Compound  Space group  Theory  Remark  Computed band gap E$_{g}$ [eV]
Ca2Sn3O8  R-3m  HSE  -  4.20
orthorhombic TmNiIr  Imma, orthorhombic  r²SCAN  4f levels left out  0.00
monoclinic silver hexafluorosilicate (Ag$_{2}$SiF$_{6}$)  C2/m, monoclinic  HSE  -  4.52
orthorhombic SbAsSe$_{3}$  Pnma, orthorhombic  HSE06+D3  -  0.86
hexagonal Er$_{3}$CuSnS$_{7}$  P6$_{3}$, hexagonal  HSE  4f levels left out  2.50
tetragonal BaCaTi$_{2}$O$_{6}$  I4mm, tetragonal  HSE  -  3.59
tetragonal Pr$_{2}$VO$_{4}$(AsO$_{4}$)  I$\bar{4}$m2, tetragonal  HSE  4f levels left out  5.09
bixbyite-type Zr$_{2}$ON$_{2}$  Ibca, orthorhombic  r²SCAN  -  2.02